GGA-PBE gives CaCdSn (P-62m) a density of 5.53 g/cm^3, a crystal binding energy relative to isolated atoms of 2.45 eV atom⁻¹ and an electronic density of states at the Fermi level N(E$_{F}$) of 0.17 per eV per atom.
r2SCAN meta-GGA predicts that CoRh$_{2}$Zn (Fm-3m) has an energetic preference for ferromagnetism over the lowest-lying alternative ordering of 80 meV per magnetic atom.
r²SCAN+U predicts that Fe2O(PO4) (P-1) has a density of 4.11 g/cm^3. In the lab, Fe2O(PO4) (α, Pnma) shows a density of 4.039 g/cm³ (single crystal).
r2SCAN meta-GGA predicts that Rb$_{4}$OsO$_{4}$ (C2/m) has a density of 5.11 g/cm^3 and a crystal binding energy relative to isolated atoms of 3.91 eV atom⁻¹.